DFT results

Formula & Symmetry & Case & Functional & Remark & Result \\
\hline
α-Al$_2$O$_3$ & - & complex formed by a Zn-for-Al substitution and a Zr-for-Al substitution, charge -1, spin 1/2, about C1 symmetry, nucleus: O with 3 Al at 1.82 to 1.94 Å and 1 Zr at 2.09 Å, 2.09 Å from the atom with the most spin & r2SCAN on HSE06 geometries & - & ¹⁷O quadrupole coupling constant -2.65 MHz; net unpaired spin inside the atomic Voronoi polyhedron 0.062 electrons \\
baddeleyite-type HfO$_2$ & - & Rh interstitial, charge +2, spin 1/2, about Ci symmetry, nucleus: O with 1 Rh at 2.00 Å and 3 Hf at 2.13 to 2.21 Å, 2.0 Å from the atom with the most spin, mean of 2 alike & r2SCAN on HSE06 geometries & - & ¹⁷O quadrupole coupling constant -4.60 MHz; net unpaired spin inside the atomic Voronoi polyhedron 0.012 electrons \\
tetragonal HfSiO$_4$ & I4$_1$/amd & complex formed by a N-for-O substitution and antisite Si on the Hf sublattice, charge -2, spin 1/2, about C1 symmetry, nucleus: O with 2 Si at 1.65 to 1.79 Å and 1 Hf at 2.22 Å, 1.79 Å from the atom with the most spin & r2SCAN on HSE06 geometries & - & ¹⁷O quadrupole coupling constant 3.77 MHz; net unpaired spin inside the atomic Voronoi polyhedron 0.034 electrons \\
bixbyite Y$_2$O$_3$ & - & complex formed by a N-for-O substitution and a N-for-O substitution, charge +2, spin 1, about C2 symmetry, nucleus: O with 4 Y at 2.22 to 2.35 Å, 3.03 Å from the atom with the most spin, mean of 2 alike & HSE & the sign means little, as η is near 1 & ¹⁷O quadrupole coupling constant 0.49 MHz; EFG asymmetry parameter η 0.94 \\
rutile GeO2 & P42/mnm & Ni on Ge's site, charge -1, spin 1/2, about D2h symmetry, nucleus: O with 2 Ge at 1.85 to 1.88 Å and 1 Ni at 1.88 Å, 1.88 Å from the atom with the most spin, mean of 4 alike & r2SCAN on HSE06 geometries & - & ¹⁷O quadrupole coupling constant 8.89 MHz; net unpaired spin inside the atomic Voronoi polyhedron -0.015 electrons \\
monoclinic ZrO$_2$ & P2$_1$/c & complex formed by a Ga-for-Zr substitution and a Nb-for-Zr substitution, charge +1, spin 1/2, about C1 symmetry, nucleus: O with 3 Zr at 2.04 to 2.20 Å, 2.73 Å from the atom with the most spin & DD-PBE0 on HSE06 geometries & a lower, rearranged state exists; the sign means little, as η is near 1 & ¹⁷O quadrupole coupling constant 1.24 MHz \\
hexagonal La2O3 & P-3m1 & Sn on La's site, charge 0, spin 1/2, about C3v symmetry, nucleus: O with 4 La at 2.36 to 2.47 Å, 3.95 Å from the atom with the most spin & r2SCAN on HSE06 geometries & this charge is never the stable one & ¹⁷O quadrupole coupling constant -0.40 MHz; net unpaired spin inside the atomic Voronoi polyhedron 0.020 electrons \\
α-quartz SiO2 & P3221 & Al on Si's site next to Sn on Si's site, charge +1, spin 1, about C1 symmetry, nucleus: O with 1 Si at 1.68 Å and 1 Al at 1.79 Å, 2.76 Å from the atom with the most spin & r2SCAN on HSE06 geometries & HSE06, which gave the structure, may spread the hole too far & ¹⁷O quadrupole coupling constant -8.08 MHz; net unpaired spin inside the atomic Voronoi polyhedron 0.554 electrons \\
rutile TiO2 & P42/mnm & Ga on Ti's site next to interstitial H, charge -1, spin 1/2, about C1 symmetry, nucleus: O with 3 Ti at 1.86 to 2.04 Å, 2.04 Å from the atom with the most spin & r2SCAN on HSE06 geometries & the sign means little, as η is near 1 & ¹⁷O quadrupole coupling constant 1.26 MHz \\
bixbyite In$_2$O$_3$ & - & Tc-for-In substitution, charge +3, spin 1/2, on the In site with 6 O at a mean 2.19 Å, about C2 symmetry, nucleus: O with 4 In at 2.12 to 2.24 Å, 4.2 Å from the atom with the most spin, mean of 2 alike & r2SCAN on HSE06 geometries & - & ¹⁷O quadrupole coupling constant -1.14 MHz; net unpaired spin inside the atomic Voronoi polyhedron 0.008 electrons \\
HfZrO$_4$ & Pc & complex formed by a Sr-for-Hf substitution and a Ta-for-Hf substitution, polar orthorhombic phase, Hf and Zr in alternate (001) planes, charge -2, spin 1/2, about C1 symmetry, nucleus: O with 2 Zr at 2.09 to 2.12 Å, 1 Ta at 2.14 Å and 1 Sr at 2.33 Å, 2.14 Å from the atom with the most spin & r2SCAN on HSE06 geometries & - & ¹⁷O quadrupole coupling constant 2.28 MHz; net unpaired spin inside the atomic Voronoi polyhedron 0.037 electrons \\
beta-Ga$_2$O$_3$ & C2/m & complex formed by a Fe-for-Ga substitution and a Mg-for-Ga substitution, charge +1, spin 3/2, on the Ga site with 6 O at a mean 2.00 Å and the Ga site with 6 O at a mean 2.00 Å, about C1 symmetry, nucleus: O with 1 Fe at 1.91 Å and 3 Ga at 1.92 to 2.20 Å, 1.91 Å from the atom with the most spin & r2SCAN on HSE06 geometries & the ground state is unsure & ¹⁷O quadrupole coupling constant -5.00 MHz; net unpaired spin inside the atomic Voronoi polyhedron -0.031 electrons \\
ZnO & - & complex formed by an Ag-for-Zn substitution and a S-for-O substitution, charge 0, spin 1/2, about C3v symmetry, nucleus: O with 3 Zn at 1.93 to 1.95 Å and 1 Ag at 2.19 Å, 2.19 Å from the atom with the most spin, mean of 3 alike & r2SCAN on HSE06 geometries & - & ¹⁷O quadrupole coupling constant 0.75 MHz; net unpaired spin inside the atomic Voronoi polyhedron 0.078 electrons \\